crystal  symmetry  case  theory  remark  result
a shorted capacitor of tetragonal (P4mm) KNbO3 (001) between TiC(001) electrodes  -  16 cation planes thick, ending in NbO2 below and KO above, rock-salt TiC strained to fit the film, abrupt single-domain model, polarized toward the top interface, planes counted from the interface that the polarization points away from  r2SCAN+rVV10  not checked against measurements; the electrode is strained by up to 8.1%  DOS(E_F) of cation plane 1 0.065 per eV per cation; DOS(E_F) of cation plane 2 0.00070 per eV per cation; DOS(E_F) of cation plane 3 0.0090 per eV per cation; DOS(E_F) of cation plane 4 0.00012 per eV per cation; DOS(E_F) of cation plane 5 0.0072 per eV per cation; DOS(E_F) of cation plane 6 0.00025 per eV per cation
Ta single atom + V_Se(top) + V_Se(bottom), same column, in free-standing 1H-MoSe2 monolayer  -  -  rev-vdW-DF2 on r2SCAN+rVV10 geometries  not checked against measurements; leaving the opening costs more  energy barrier for passing through the monolayer from the landing site 2.04 eV
polar orthorhombic (Pca21) ZrO2 with La on 12.5% of the cation sites and F on 6.25% of the anion sites  -  fully relaxed, one Zr28La4O60F4 SQS, uniform shift-across (SA) switching path through Pbcm, O passing through the cation planes  r2SCAN+rVV10  -  mean distance moved by the anions relative to the cations 0.775 Å; path-averaged Z* per anion -1.90 e
gas-phase dissociative ionization e⁻ + Ir(allyl)2 → Ir(allyl) + allyl⁺ + 2 e⁻  -  -  B2GP-PLYP-D3(BJ)//ωB97X-D3(BJ)  not checked against measurements  thermochemical threshold E_th(0 K) 11.56 eV
CH3C(CH2)CH3 adsorbed on Rh(111)  -  -  detailed balance with unit sticking on r2SCAN+rVV10//rev-vdW-DF2  the same calculation in rev-vdW-DF2 missed its lab check on binding energies; the slab's lower magnetic state isn't used  log10 of the desorption rate constant in s⁻¹ at 200 °C 0.0; log10 of the desorption rate constant in s⁻¹ at 300 °C 3.0; log10 of the desorption rate constant in s⁻¹ at 400 °C 5.1
P21/c-phase Hf0.5Zr0.5O2 doped with tungsten (12.5% of cation sites), charge-balanced by cation vacancies (6.25% of cation sites)  -  stress-free, Zr14Hf12W4O64 SQS supercell, one configuration  DFT (PBEsol)  not checked against measurements  min(a_pc, b_pc, c_pc) 5.105 Å; b_pc (a_pc ≤ b_pc ≤ c_pc) 5.159 Å; max(a_pc, b_pc, c_pc) 5.293 Å
Ru  P63/mmc  free-standing 1.07 nm thick (0001) film, 5 atomic layers, with 7.9 N atoms/nm² adsorbed in an ordered layer on the top face  PBEsol on rescaled r2SCAN geometries  -  density of states at the Fermi energy per conductor atom 1.01 states/(eV atom)
Ni-doped polar orthorhombic HfO2 (Pca2₁) with Ni on 9.38% of cation sites and charge-compensating vacancies on 4.69% of O sites  -  cell and ions relaxed to zero stress, single Hf29Ni3O61 SQS cell, single-domain state, 1 along the long axis, 3 along P measured from the fluorite phase  hybrid DFT (HSE06)  not checked against measurements  elastic stiffness coefficient c11 (Voigt notation) 334 GPa; elastic stiffness coefficient c22 (Voigt notation) 364 GPa; elastic stiffness coefficient c33 (Voigt notation) 368 GPa; elastic stiffness coefficient c23 (Voigt notation) 117 GPa; elastic stiffness coefficient c13 (Voigt notation) 101 GPa; elastic stiffness coefficient c12 (Voigt notation) 128 GPa
amorphous InGaZnO_x (In/Ga/Zn molar ratio 2/2/1)  -  O atom (bonded to 2 In and 2 Zn; 3.11 Å from the defect) at interstitial H (charge -1; as a hydroxyl; nearest metals Ga at 2.4 Å, Zn at 2.6 Å, Zn at 2.6 Å, In at 2.8 Å and Ga at 2.9 Å)  HSE06 on r2SCAN geometries  such values missed their lab check; a learned potential made the glass; it may ionize in a larger cell; metals trap two of the electrons, and in HSE06 such forms are almost never as stable as charge +1; the sign means little, as η is near 1  ¹⁷O QCC (C_Q) 1.60 MHz
the reaction MoO(PhEt)* → MoO* + PhEt* on Mo(110)  -  PhEt: ethylbenzene  r2SCAN+rVV10//rev-vdW-DF2  the same calculation in rev-vdW-DF2 missed its lab check; the saddle has no imaginary mode on a rigid slab  transition-state energy relative to the adsorbed reactant 0.71 eV
[In(C4H13N3)(H2O)3]³⁺ dissolved in water  -  octahedral, singlet, ligand bound by 3 amine N; ligand, in any protonation state: diethylenetriamine  B3LYP-D4/C-PCM with 12 explicit outer waters  -  average In–N(amine) bond length 2.274 Å; mean bond length ⟨In–O_w⟩ 2.227 Å; total number of HBs donated to the outer solvating waters 9; number of hydrogen bonds donated to the solute by outer-shell water molecules 3
F occupying the oxygen site in a-InGaZnO4  -  site: O, original coordination: 2 Ga (1.84, 1.88 Å) + 1 Zn (2.03 Å), Fermi level: CBM, reference states: ½F2 and ½O2  HISS  a learned potential made the glass; not checked against measurements; one site in one model  energy required to form the defect in charge state +1 -0.04 eV
indium phosphide (InP)  -  Hf(In), defects of charge +1, ignoring scattering from mobile carriers  r2SCAN + T-matrix and Boltzmann transport  this method missed its lab check on dopants that give free carriers; the defect's scattering is probably a little low  critical defect concentration for a 10% drop in κ_L at room temperature 6.1e+18 per cm³; critical defect concentration for a 50% drop in κ_L at room temperature 9.2e+19 per cm³
Si  -  N(Si), charge state -1, off-center N, free-carrier scattering neglected, defect concentration 1×10²⁰ cm⁻³  PBEsol (partly with r2SCAN force constants) + T-matrix and Boltzmann transport  the same calculation in r2SCAN missed its lab check on dopants that give free carriers; from a small supercell, whose images affect the defect strongly; sensitive to a small gap between the defect's levels  phonon thermal conductivity at room temperature with mean free paths limited to 20 nm by boundary scattering 10.6 W/m·K; phonon thermal conductivity at room temperature with mean free paths limited to 100 nm by boundary scattering 17.9 W/m·K; phonon thermal conductivity at room temperature with mean free paths limited to 1000 nm by boundary scattering 25.9 W/m·K
the reaction CNH2* → NH2* + C* on Si-terminated Mo3Si(110)  -  -  RPBE//rev-vdW-DF2  -  transition-state energy relative to the adsorbed reactant 1.13 eV
baddeleyite (ZrO2)  -  Os(Zr), spin state with total moment 2 μB for defect charge 0 and 1 μB for defect charge -1  DD-r2SCAN  such barriers missed their lab check, and real ones can be far lower  classical barrier for electron capture at charge state 0 (configuration-coordinate diagram) 0.46 eV; Marcus barrier for conduction-band electron capture by the 0 charge state 0.41 eV
(0001) surface of β-Si3N4 at initial F and NH coverages of 6.0 and 6.0 nm⁻², respectively, after substitution of 3 F for each of 4.0 N atoms per nm²  -  surface area of 1.50 nm² per cell  r2SCAN+rVV10  a rebuilt layer, which a real surface needn't reach; from a provisional projection  back-bond strength as mean ICOHP before modification, Si–N bonds that stay intact at surface Si bonding to 1 added F -8.16 eV; mean ICOHP of the intact Si–N back bonds after modification, for surface Si bonded to 1 added F -8.41 eV
4H-SiC  P63mc  N(C)-V(C), 4H polytype, charge 0, spin 1/2, on the hexagonal site of C and the quasi-cubic site of C, about Cs symmetry, nucleus: Si with 4 C at 1.87 to 1.90 Å, 3.06 Å from the atom with the most spin, mean of 2 alike  r2SCAN on HSE06 geometries  -  site spin magnetisation (Voronoi-cell integration) 0.012 electrons
gas-phase reaction [ScPh3]2 → 2 ScPh3  -  -  a collision-limit estimate on r2SCAN-D4//PBE0-D3(BJ)  not checked against measurements  upper bound on log10(k∞/s⁻¹) at 200 °C -7.9; upper bound on log10(k∞/s⁻¹) at 300 °C -2.9; upper bound on log10(k∞/s⁻¹) at 400 °C 0.6
NH2 adsorbate layer on the mixed Ni–Si termination of NiSi(010) (axis convention b < a < c)  -  in-plane cell area 1.16 nm²  rev-vdW-DF2  not checked against measurements; the surface itself rearranges; lies above a mixture of thinner and denser layers in rev-vdW-DF2; may be far too high, as forms that rebuild the surface were set aside  adlayer formation energy per adsorbate at 13.0/nm², with gaseous NH3 and H2 as reference states -0.24 eV
gas-phase dissociation GeF4(SMe2)⁺ (in loosely held pieces) → GeF4⁺ + Me2S  -  -  ωB97M-V//ωB97X-D3(BJ)  not checked against measurements  ΔE_diss(0 K) 6.31 eV
Al(CH3)2Cl2_ads → Al(CH3)2Cl_ads + Cl_ads on aluminum-terminated Al3Ti(110)  -  -  harmonic transition-state theory on r2SCAN+rVV10//rev-vdW-DF2  the same calculation in rev-vdW-DF2 missed its lab check on barriers; an adsorbate has partly split; the saddle is mainly another motion than the bond's breaking  300 °C reverse rate constant per site at unit coverages, log10(k/s⁻¹) 8.9
freestanding (011)-oriented HfO2 thin film 12 cation layers thick, cut from the ferroelectric orthorhombic Pca2_1 phase  -  P along c, adsorption of 1 OH⁻ on the P+ surface and 1 H⁺ on the P− surface per 37 Å²  r2SCAN+rVV10  not checked against measurements  effective CN in cation plane 1, counted from the surface toward which the polarization points 5.6; effective CN in cation plane 2, counted from the surface toward which the polarization points 6.5; effective CN in cation plane 3, counted from the surface toward which the polarization points 6.8; effective CN in cation plane 4, counted from the surface toward which the polarization points 6.7; effective CN in cation plane 5, counted from the surface toward which the polarization points 6.8; effective CN in cation plane 6, counted from the surface toward which the polarization points 6.8
the aqueous reaction HOCl + Si(OH)3(SiH3) → HCl + Si(OH)3(OSiH3)  -  undissociated molecules at 1 mol/L in pure water, no explicit solvent  ωB97M-V/C-PCM//B3LYP-D4  checked against only a few measurements  ΔG_rxn at 25 °C -467.1 kJ mol⁻¹